First-principles data

rVV10 predicts that HfSnPtSeS5 [P1] (remark: doubtful: the cell and its end members may not have kept one structure) has a ΔE_mix vs. P312 HfSnPtS6 and P312 HfSnPtSe6 of -3.849 meV per atom.